Calculated properties

r2SCAN+rVV10 gives the reaction S-S + CH3OH → S-OCH3 + H-S of one molecule with one S-S bond in GeS2 (amorphous) (at one 2.05 Å bond picked as typical, with the attacked S bonded to 1 S and 1 Ge, and the leaving S to 1 S and 1 Ge at an angle of 101° to the bond, in the product) (remark: a learned potential made the glass) a QTAIM charge of the attacked S center of 0.27 e, a Bader charge on the leaving S atom of -0.32 e, a Bader charge of the oxygen from the molecule of -1.10 e and a partial charge (Bader) on the transferred H of 0.03 e.
HSE06 ΔSCF on r2SCAN geometries gives a substitutional Ca impurity at the Ga site adjacent to interstitial Li in gallium(III) nitride (charge 0, atom: Li with 3 N at 1.85 to 1.94 Å and 6 Ga at 2.26 to 2.44 Å, part of the defect) (remark: such values missed their lab check, which had only other elements) a Li 1s core-level binding energy shift relative to substitutional Li on the Ga site in charge state -2 of 3.08 eV.
PBE0-D3(BJ) gives gaseous CHCCHCCO a d_min(C-H) of 1.060 Å, a maximum carbon–hydrogen bond distance of 1.09 Å, a shortest carbon-carbon distance of 1.200 Å, a longest bonded C-C distance of 1.41 Å and a d_C-O of 1.16 Å.
BEEF-vdW on rescaled rev-vdW-DF2 geometries predicts that out-diffusion of carbon at the (0001) face of titanium (C_sub → C_ads at 1.9 atoms nm⁻², minimum-energy sites, subsurface site taken within the first 2.15 Å) (remark: the same calculation in rev-vdW-DF2 missed its lab check; magnetic, but relaxed without spin) has an overall activation energy (no ZPE) of 0.87 eV.
PBEsol predicts that the band of the bend of OH bonded to Hf and In (the higher in wavenumber of 2 such; one mode per cell) at the reacting site after the step O-H* + InMe3 → O-InMe2* + CH4 on hydroxylated monoclinic HfO2(-111), with 2.3 terminal OH and 2.3 bridging OH per nm² (1.3 nm² cell) (remark: not checked against measurements; another conformer than in r2SCAN+rVV10; noisy force constants; the product may have lower forms) has an IR intensity per cell with the field normal to the surface of 47 km/mol.
r2SCAN+rVV10//rev-vdW-DF2 gives bond scission in SiBr4* yielding SiBr3* + Br* on Si-terminated Mo3Si(110) after adsorption of an additional 11.8 Si atoms nm⁻² (1.35 nm² surface supercell) (remark: the same calculation in rev-vdW-DF2 missed its lab check on clean surfaces' barriers; the saddle is mainly another motion than the bond's breaking; it binds differently on the clean surface; the clean surface's value is doubtful) an ETS(covered) − ETS(clean), both relative to the gas phase of 0.36 eV.
HSE06 on r2SCAN geometries gives an O atom (bonded to 1 In, 1 Ga and 1 Zn; 2.45 Å from the defect) at an O vacancy holding one H (charge -1; as H on metal; the missing O was bonded to 2 In, 1 Ga and 1 Zn; nearest metals In at 1.8 Å, Zn at 1.9 Å, Ga at 2.3 Å, In at 2.6 Å and Zn at 3.0 Å) in a-InGaZnO4 (remark: such values missed their lab check; a learned potential made the glass; it may ionize in a larger cell; metals trap two of the electrons, and in HSE06 such forms are almost never as stable as charge +1) a C_Q(¹⁷O) of 4.33 MHz.
optB86b-vdW on r2SCAN geometries gives Rh diffusing by the vacancy mechanism in niobium mononitride (space group P-6m2) (N-site substitutional–vacancy pair, vacancy also on the N site) (remark: not checked against measurements; an upper bound; activation energies built on it missed their lab check) a migration energy in the (001) plane of 3.20 eV, an Em (3D), upper bound of 4.20 eV and a highest saddle-point energy for solute jumps, relative to the most stable solute–vacancy pair of 0.69 eV.
r2SCAN+rVV10 predicts that the band of the Si-Si stretch of SiH2 bonded to C and Si (mixed with the motion of the slab's own bonds; one mode per cell) at the reacting site after the step SiH3CH3(g) → SiH2CH3* + H* (at the two atoms of one dimer (bare Si and bare Si)) on adsorbate-free Si(001)-(2x1) (2.4 nm² supercell) (remark: not checked against measurements; the product may have lower forms) has an IR intensity per cell with the field normal to the surface of 0.5 km/mol.
PBEsol on HSE06 geometries gives a substitutional Os impurity at the Ti site in antiferrodistortive STO (charge 0, spin 1, about C1 symmetry, nucleus: Ti with 6 O at 1.89 to 2.02 Å, 3.94 Å from the atom with the most spin) (remark: some of the distortion may be the host's own) a site spin magnetisation (Voronoi-cell integration) of 0.034 electrons.
rev-vdW-DF2 predicts that an ordered monolayer of the sulfonic acid C4H10O3S (R-SO3H → RSO3* + ½ H2, R = butyl) on bare RuAl(110) (3.19 molecules per nm², 2 per cell) (remark: r2SCAN+rVV10's magnetism here may be an artefact) has a tail gauche bond count of 0 per cell, a mean molecule–substrate bond count of 3 per molecule, a mean d(O_mol–Al_surf) of 2.03 Å and a mean d(O_mol–Ru_surf) of 2.27 Å.
r2SCAN+rVV10 predicts that a gain peak (mostly the symmetric Si-H stretch of SiH3 bonded to Ge) in the infrared difference spectrum (after less before, reacting groups only, field normal to the surface, 20 cm-1 line width) of the step SiH4(g) → SiH3* + H* (at the two atoms of one dimer (bare Ge and bare Ge)) on Ge(001)-(2×1) surface terminated with chlorine except at the reaction site (2.6 nm² supercell) (remark: not checked against measurements; the product may have lower forms) has a ΔIIR gained per cell (equal-height single line) of 11 km/mol.
HSE06 on r2SCAN geometries gives an O atom (bonded to 1 In and 3 Zn; 3.00 Å from the defect) at an O vacancy (charge +2; the missing O was bonded to 4 Zn; nearest metals Zn at 1.9 Å, Zn at 2.2 Å, Zn at 2.5 Å, Zn at 2.5 Å and Zn at 3.3 Å) in amorphous In-Zn-O with In:Zn = 1:5 (remark: such values missed their lab check; a learned potential made the glass) a C_Q(¹⁷O) of -3.94 MHz.
binary-encounter-Bethe (BEB) theory on G0W0 levels//ωB97X-D3(BJ) predicts that gaseous Zn(allyl) (name: (allyl)zinc) (remark: not checked against measurements) has a total EI cross section (8 eV) of 0.151 Å², a total EI cross section (10 eV) of 0.708 Å², a total EI cross section (12 eV) of 1.41 Å², a total EI cross section (15 eV) of 2.81 Å², a total EI cross section (20 eV) of 5.22 Å² and a total EI cross section (30 eV) of 8.61 Å².
transition-state theory on r2SCAN+rVV10 predicts that one Ga atom adsorbed on the (0001) face of Ru whose fcc hollows are saturated with H (remark: this method missed its lab check on barriers) has a site-to-site jump frequency per path along the easiest direction at 25 °C of 4.4e+10 s⁻¹.
RPBE//r2SCAN+rVV10 predicts that the reaction Ca* + 2 F* + C2H6(g) → Ca vacancy + CaF(C2H5)(g) + HF(g) at a top Ca atom (originally bonded to 7 F) on CaF2 surface with (111) orientation (surface unit cell of 1.52 nm²) (remark: r2SCAN+rVV10 missed its lab check on which materials etch) has a net reaction energy per atom removed of 7.62 eV.
r²SCAN gives Pd2Al3 (space group P-3m1) (D5₁₃ lattice, pulled along [10-10], other five stress components held at zero) a ΔV/V0 at 1% tensile strain of 0.5 %, a ΔV/V0 at 2.5% tensile strain of 1.2 %, a ΔV/V0 at 5% tensile strain of 2.2 %, a ΔV/V0 at 7.5% tensile strain of 3.3 %, a ΔV/V0 at 10% tensile strain of 4.3 % and a ΔV/V0 at 12.5% tensile strain of 5.2 %.
HSE06 predicts that a substitutional Ta impurity at the Zr site adjacent to a substitutional Y impurity at the Zr site in monoclinic zirconium dioxide (charge -1, spin 1/2, about C1 symmetry, nucleus: O with 3 Zr at 2.12 to 2.30 Å and 1 Ta at 2.19 Å, 2.19 Å from the atom with the most spin) has a ¹⁷O A-tensor eigenvalue of smallest magnitude of 3.35 MHz, a principal component of A(¹⁷O) with the second-largest magnitude of 5.08 MHz, an oxygen-17 hyperfine interaction tensor eigenvalue farthest from zero of -6.80 MHz and a core spin-polarisation contribution to A_iso(¹⁷O) of 1.39 MHz.
r2SCAN+rVV10 on rescaled rev-vdW-DF2 geometries gives the Al3Ta(110) slab with one Ir atom substituted at the Ta site 4.0 Å below its Al-terminated surface (remark: the same calculation in rev-vdW-DF2 missed its lab check on pure metals) a formation energy of substitutional Ir on the Ta site (referenced to the elemental solids) of -0.04 eV.
ωB97M-V/SMD//B3LYP-D4 gives the aqueous etching reaction in which HF acts with H3PO4 to split the Si–N bond of Si(NH2)3-N(SiH3)2 (a model cluster for Si3N4) (microsolvated by 3 additional H2O, c(preassociated etchant) = 1 mol/L, associative path) (remark: this method missed its lab check) a Gibbs energy of the eighth transition state relative to the separated reactants (Si-F forms, 25 °C) of -42.7 kJ/mol, a Gibbs energy of the eighth intermediate relative to the separated reactants (adduct, 25 °C) of -134.9 kJ/mol, a Gibbs energy of the ninth transition state relative to the separated reactants (H transfer, 25 °C) of -79.7 kJ/mol, a Gibbs energy of the ninth intermediate relative to the separated reactants (adduct, 25 °C) of -83.7 kJ/mol and a Gibbs energy of the tenth transition state relative to the separated reactants (Si-N breaks, 25 °C) of -66.9 kJ/mol.
HSE06 on r2SCAN geometries predicts that a Zn atom (with a share of the trapped electrons; neighbours O at 1.92, 1.95 and 2.33 Å; nearest metal In at 2.51 Å; 2.68 Å from the defect) at interstitial H (charge -1; as a hydroxyl; nearest metals Zn at 2.5 Å, Zn at 2.6 Å, Zn at 2.7 Å, Zn at 2.7 Å and In at 2.9 Å) in amorphous In-Zn oxide (In:Zn = 1:3) (remark: such values missed their lab check; a learned potential made the glass; it may ionize in a larger cell; metals trap two of the electrons, and in HSE06 such forms are almost never as stable as charge +1; includes a lasting rearrangement of the glass) has a ⁶⁷Zn quadrupole coupling C_Q (eQV_zz/h) of 31.6 MHz and an asymmetry parameter of the nuclear quadrupole interaction of 0.46.
RPBE predicts that one Ru adatom on 0.25 ML I/Co(0001) (remark: not checked against measurements; the search for paths was incomplete; the added element's arrangement is assumed) has a surface migration energy by the hopping mechanism, easiest direction of 0.384 eV and a second-lowest directional hopping barrier for surface diffusion of 0.393 eV.
transition-state theory on rev-vdW-DF2//r2SCAN+rVV10 gives the etch step (*O)3SiF + HF(g) + H2O(g) → (*O)2SiF2 + *OH + H2O(g) (HF breaking the Si-O back bond, with H2O as the proton's relay; biaxially strained by +2%) on α-cristobalite SiO2(101) with 4.9 single silanols per nm² (1.70 nm² cell) (remark: r2SCAN+rVV10 missed its lab check on barriers; a higher saddle may lie on the way; a lower path may exist) a log10 of the elementary-step rate constant in s⁻¹ from the adsorbed state at T = 25 °C of -8.1, a log10 of the elementary-step rate constant in s⁻¹ from the adsorbed state at T = 250 °C of 0.1 and a log10 of the elementary-step rate constant in s⁻¹ from the adsorbed state at T = 600 °C of 4.4.
rev-vdW-DF2//r2SCAN+rVV10 predicts that the reaction O-H* + TaCl5 → O-TaCl4* + HCl (first ligand exchange) on hydroxylated hexagonal La2O3(0001), with 10.0 OH per nm² (1.20 nm² cell) (remark: r2SCAN+rVV10 missed its lab check on barriers; a higher saddle may lie on the way; the saddle covers only a later part of the step; the saddle covers only part of the step; the saddle may be that of another motion) has a reverse reaction barrier relative to the adsorbed product state of 0.06 eV.
r2SCAN on HSE06 geometries gives F on O's site next to Si on Hf's site in HfZrO4 (space group Pc) (polar orthorhombic phase, Hf and Zr in alternate (001) planes, charge 0, spin 1/2, on the O site with 2 Hf and 1 Zr at a mean 2.11 Å, about C1 symmetry, nucleus: Zr with 7 O at 2.10 to 2.29 Å, 3.3 Å from the atom with the most spin) (remark: this charge is never the stable one; the isotropic part is numerically unsure by about 3 MHz; the isotropic part lacks core polarization; in a test radical the isotropic part was over 25% off the all-electron value) an isotropic component of the ⁹¹Zr hyperfine tensor of -5.57 MHz.
HSE06 gives a Ga-on-As antisite adjacent to a substitutional Zn impurity at the Ga site in gallium(III) arsenide (minimum-energy configuration at every charge state) (remark: the spin is unsure) a (+1/0) charge transition level above the VBM at -1.5% hydrostatic volume change of 0.083 eV, a (+1/0) charge transition level above the VBM at +1.5% hydrostatic volume change of 0.110 eV, a Fermi level above EV at which the stable charge state changes between +1 and 0, for the lowest-energy defect orientation at -1% strain under uniaxial stress along [110] of 0.015 eV and a Fermi level above EV at which the stable charge state changes between +1 and 0, for the lowest-energy defect orientation at +1% strain under uniaxial stress along [110] of 0.034 eV.
r2SCAN on HSE06 geometries gives substitutional Si adjacent to the C self-interstitial in carbon (space group Fd-3m) (charge +1, spin 1/2, about Cs symmetry, nucleus: C with 4 C at 1.36 to 1.54 Å, 2.31 Å from the atom with the most spin) a site spin magnetisation (Voronoi-cell integration) of 0.022 electrons.
r2SCAN on PBEsol geometries predicts that randomly placed As atoms on W sites in W (space group Im-3m) (3.0 per 100 lattice sites) has a density of states at the Fermi level of 0.40 states/(eV atom).
rev-vdW-DF2 gives COOH adsorbed on the Al-terminated NiAl(100) surface a Bader net charge Q_ads of -1.02 e, an adsorbate-induced work function change, one adsorbate per 1.0 nm² of -0.43 eV and an upper end of the adsorbate's harmonic vibrational spectrum of 3476 cm-1.
PBEsol on r2SCAN geometries predicts that Zn migration by the interstitial mechanism in RuSi (space group Pm-3m) (remark: not checked against measurements) has a migration barrier in all three dimensions of 0.67 eV and a formation energy of the highest transition state for Zn migration, referenced to bulk Zn of 7.34 eV.
r²SCAN predicts that a Ga atom (bonded to 5 O; 2.63 Å from the defect) at interstitial H (charge -1; as H on metal; nearest metals Zn at 1.6 Å, Ga at 1.8 Å, Ga at 2.6 Å, Ga at 3.2 Å and In at 3.2 Å) in amorphous indium gallium zinc oxide with an atomic ratio of In:Ga:Zn = 1:2:1 (remark: not checked against measurements; a learned potential made the glass; usually not the lowest form at this charge; includes a lasting rearrangement of the glass; without the cell's charged background, about 0.2 eV higher per unit of positive charge; with the core hole its sign may differ) has a ΔEB(Ga 1s, initial state) with respect to the pristine-film Ga average of 0.01 eV and an initial-state Ga 1s core-level binding energy shift relative to the same atom in the defect-free structure of -0.29 eV.
PBEsol with a finer k-mesh on r2SCAN+rVV10 geometries predicts that (0001)-oriented wurtzite Al0.67Sc0.33N between shorted (110)-oriented molybdenum electrodes (8 cation planes thick, ordered alloy with zigzag chains of the rarer cation, bcc Mo strained to fit the film, single domain, with In in place of all the outermost cations at its top interface) (remark: not checked against measurements; an interface reacted) has an up-polarity energy with respect to down polarity of -0.44 J m⁻².